First-principles data

With HSE06 + one-dimensional multiphonon theory, we obtain for hafnium-site rhodium (RhHf) in monoclinic hafnium dioxide (N↑ − N↓ equivalent to 1 μB at q = -2 and 0 μB at q = -3, higher-lying local minimum at q = -3) (remark: a lower electronic state was found; one vibration describes it poorly; depends on where the coupling is taken; such values missed their lab check badly, and real capture can be far faster) a direct non-radiative multiphonon capture cross-section for electrons at 300 K, defect initially in charge state -2 of 1.3e-21 cm², a direct non-radiative multiphonon capture cross-section for electrons at 450 K, defect initially in charge state -2 of 2.9e-20 cm², a direct multiphonon electron capture coefficient at 300 K for the defect in charge state -2 of 1.3e-14 cm³/s and a thermal activation energy of σ_n near 300 K, electron capture at q = -2 of 0.22 eV.
With HSE06 + one-dimensional multiphonon theory, we obtain for an oxygen–zinc divacancy (VO–VZn) in IGZO (P2/m, no. 10) (ordered cation arrangement, O site bonded to 2 Ga and 2 Zn at 1.99 Å on average, net magnetization 1 μB (q = +1), 0 μB (q = 0)) (remark: one charge is never the lowest (negative U); the carrier changes its orbital on the way; from an extrapolated curve; near or past the s-wave limit, so it only shows fast capture; such values missed their lab check badly, and real capture can be far faster) a hole capture cross-section σ_p at 300 K via direct multiphonon emission, defect charge q = 0 before capture of 2.5e-14 cm², a hole capture cross-section σ_p at 150 K via direct multiphonon emission, defect charge q = 0 before capture of 3.6e-14 cm², a hole capture cross-section σ_p at 450 K via direct multiphonon emission, defect charge q = 0 before capture of 2e-14 cm², a direct multiphonon rate coefficient for hole capture at T = 300 K into the defect with initial charge q = 0 of 2.1e-07 cm³/s and an E_a(σ_p) near 300 K, q = 0 before capture of -0.01 eV.
Calculations on Sc on Ga's site next to a vacancy of Ga in wurtzite GaN (P63mc) (net spin 2 μB at charge +1 and 3 μB at charge 0) with HSE06 + one-dimensional multiphonon theory (remark: may be a broken-symmetry spin state; the spin is unsure; the pair isn't bound at some charges; other routes probably dominate; such values missed their lab check badly, and real capture can be far faster) yield a hole capture cross-section σ_p at 300 K via direct multiphonon emission, defect charge q = 0 before capture of 4.1e-17 cm², a hole capture cross-section σ_p at 150 K via direct multiphonon emission, defect charge q = 0 before capture of 6e-17 cm², a hole capture cross-section σ_p at 450 K via direct multiphonon emission, defect charge q = 0 before capture of 3.1e-17 cm², a direct multiphonon rate coefficient for hole capture at T = 300 K into the defect with initial charge q = 0 of 4.1e-10 cm³/s and an E_a(σ_p) near 300 K, q = 0 before capture of -0.02 eV.
Calculations on Ga on P's site in zinc-blende InP (F-43m) (net spin 1 μB at charge -1 and 0 μB at charge -2) with r2SCAN + one-dimensional multiphonon theory with HSE06 coupling (remark: from an extrapolated curve; other routes probably dominate; such values missed their lab check badly, and real capture can be far faster) yield a hole capture cross-section σ_p at 300 K via direct multiphonon emission, defect charge q = -2 before capture of 7.4e-21 cm².
Calculations on oxygen-site sulfur (SO) in monoclinic zirconium oxide (P2₁/c, no. 14) (O site surrounded by 3 Zr atoms averaging 2.09 Å away, m_tot(q = 0) = 0 μB, m_tot(q = -1) = 1 μB) with DD-r2SCAN + one-dimensional multiphonon theory with HSE06 coupling (remark: from an extrapolated curve; near or past the s-wave limit, so it only shows fast capture; such values missed their lab check badly, and real capture can be far faster) yield a direct non-radiative multiphonon capture cross-section for electrons at 300 K, defect initially in charge state 0 of 8.4e-14 cm².
Calculations on carbon-site beryllium (BeC) in 4H-silicon carbide (quasi-cubic (k) C site, total magnetic moment 0 μB for q = +2 and 1 μB for q = +1, metastable configuration for q = +1) with HSE06 + one-dimensional multiphonon theory (remark: it has rearranged away from the named sites; one charge is never the lowest (negative U); such values missed their lab check badly, and real capture can be far faster) yield a hole capture cross-section σ_p at 300 K via direct multiphonon emission, defect charge q = +1 before capture of 1.4e-21 cm², a hole capture cross-section σ_p at 150 K via direct multiphonon emission, defect charge q = +1 before capture of 8.5e-23 cm², a hole capture cross-section σ_p at 450 K via direct multiphonon emission, defect charge q = +1 before capture of 9.9e-21 cm², a direct multiphonon rate coefficient for hole capture at T = 300 K into the defect with initial charge q = +1 of 1.3e-14 cm³/s and an E_a(σ_p) near 300 K, q = +1 before capture of 0.12 eV.
Calculations on gallium-site platinum (PtGa) in beta-gallia (C2/m, no. 12) (Ga site surrounded by 6 O atoms averaging 2.00 Å away, m_tot(q = +1) = 0 μB, m_tot(q = 0) = 1 μB) with r2SCAN + one-dimensional multiphonon theory with HSE06 coupling (remark: from an extrapolated curve; other routes probably dominate; such values missed their lab check badly, and real capture can be far faster) yield a direct non-radiative multiphonon capture cross-section for electrons at 300 K, defect initially in charge state +1 of 8.9e-20 cm².
Calculations on substitutional hafnium (HfC) in cubic diamond (carbon) (M_tot = 0 μ_B at q = 0, M_tot = 1 μ_B at q = -1) with HISS + one-dimensional multiphonon theory with HSE06 coupling (remark: such values missed their lab check badly, and real capture can be far faster) yield a direct non-radiative multiphonon capture cross-section for electrons at 300 K, defect initially in charge state 0 of 1.8e-15 cm².
With DD-r2SCAN + one-dimensional multiphonon theory with HSE06 coupling, we obtain for silicon-site rhenium (ReSi) in alpha-quartz silicon dioxide (N↑ − N↓ equivalent to 1 μB at q = 0 and 2 μB at q = -1, higher-lying local minimum at q = -1) (remark: a lower electronic state was found; from an extrapolated curve; other routes probably dominate; depends on where the coupling is taken; such values missed their lab check badly, and real capture can be far faster) a direct non-radiative multiphonon capture cross-section for electrons at 300 K, defect initially in charge state 0 of 1.6e-21 cm².
With HSE06 + one-dimensional multiphonon theory, we obtain for nitrogen in an interstitial position (Nᵢ) in zinc(II) oxide (M_tot = 2 μ_B at q = +1, M_tot = 1 μ_B at q = 0) (remark: such values missed their lab check badly, and real capture can be far faster) a hole capture cross-section σ_p at 300 K via direct multiphonon emission, defect charge q = 0 before capture of 2.9e-18 cm², a hole capture cross-section σ_p at 150 K via direct multiphonon emission, defect charge q = 0 before capture of 9.5e-19 cm², a hole capture cross-section σ_p at 450 K via direct multiphonon emission, defect charge q = 0 before capture of 8.3e-18 cm², a direct multiphonon rate coefficient for hole capture at T = 300 K into the defect with initial charge q = 0 of 2.6e-11 cm³/s and an E_a(σ_p) near 300 K, q = 0 before capture of 0.06 eV.
With DD-r2SCAN + one-dimensional multiphonon theory with HSE06 coupling, we obtain for gallium-site niobium (NbGa) in CuAu-I ordered In₀.₅Ga₀.₅As (M_tot = 1 μ_B at q = +1, M_tot = 2 μ_B at q = 0) (remark: other routes probably dominate; depends on where the coupling is taken; such values missed their lab check badly, and real capture can be far faster) a hole capture cross-section σ_p at 300 K via direct multiphonon emission, defect charge q = 0 before capture of 3.4e-20 cm².
Calculations on substitutional zinc neighboring iron in an interstitial position (Zn_Si–Feᵢ) in silicon (M_tot = 4 μ_B at q = 0, M_tot = 3 μ_B at q = -1) with HISS + one-dimensional multiphonon theory with HSE06 coupling (remark: from an extrapolated curve; other routes probably dominate; such values missed their lab check badly, and real capture can be far faster) yield a direct non-radiative multiphonon capture cross-section for electrons at 300 K, defect initially in charge state 0 of 8.1e-19 cm².
With HISS + one-dimensional multiphonon theory with HSE06 coupling, we obtain for indium-site aluminum (AlIn) in bixbyite indium sesquioxide (6-fold O-coordinated In site, mean distance 2.18 Å, total magnetic moment 1 μB for q = +1 and 0 μB for q = 0, metastable configuration for q = +1) (remark: other routes probably dominate; such values missed their lab check badly, and real capture can be far faster) a direct non-radiative multiphonon capture cross-section for electrons at 300 K, defect initially in charge state +1 of 6.3e-19 cm².
Calculations on zinc in an interstitial position (Znᵢ) in zinc-blende Si₀.₅Ge₀.₅ (alloy with ordered site occupancy, spin-only moment 0 μ_B at charge state +2, 1 μ_B at charge state +1) with HSE06 + one-dimensional multiphonon theory (remark: other routes probably dominate; such values missed their lab check badly, and real capture can be far faster) yield a hole capture cross-section σ_p at 300 K via direct multiphonon emission, defect charge q = +1 before capture of 1.3e-20 cm², a hole capture cross-section σ_p at 150 K via direct multiphonon emission, defect charge q = +1 before capture of 1.9e-21 cm², a hole capture cross-section σ_p at 450 K via direct multiphonon emission, defect charge q = +1 before capture of 4.7e-20 cm², a direct multiphonon rate coefficient for hole capture at T = 300 K into the defect with initial charge q = +1 of 2.3e-13 cm³/s and an E_a(σ_p) near 300 K, q = +1 before capture of 0.08 eV.
Calculations on carbon in an interstitial position (Cᵢ) in corundum (aluminium oxide) (M_tot = 1 μ_B at q = +3, M_tot = 0 μ_B at q = +2) with HSE06 + one-dimensional multiphonon theory (remark: the same atoms are lower as another defect; the repulsion is overstated; such values missed their lab check badly, and real capture can be far faster) yield a hole capture cross-section σ_p at 300 K via direct multiphonon emission, defect charge q = +2 before capture of 7.5e-20 cm², a hole capture cross-section σ_p at 150 K via direct multiphonon emission, defect charge q = +2 before capture of 2.1e-21 cm², a hole capture cross-section σ_p at 450 K via direct multiphonon emission, defect charge q = +2 before capture of 3.7e-19 cm², a direct multiphonon rate coefficient for hole capture at T = 300 K into the defect with initial charge q = +2 of 6e-13 cm³/s and an E_a(σ_p) near 300 K, q = +2 before capture of 0.11 eV.
With DD-r2SCAN + one-dimensional multiphonon theory with HSE06 coupling, we obtain for hafnium-site platinum (PtHf) in ordered Hf₀.₅Zr₀.₅O₂ (Pc, no. 7) (N↑ − N↓ equivalent to 1 μB at q = -1 and 0 μB at q = -2, higher-lying local minimum at q = -1) (remark: the host also self-traps holes; from an extrapolated curve; other routes probably dominate; near or past the s-wave limit, so it only shows fast capture; depends on where the coupling is taken; such values missed their lab check badly, and real capture can be far faster) a hole capture cross-section σ_p at 300 K via direct multiphonon emission, defect charge q = -2 before capture of 3.2e-18 cm².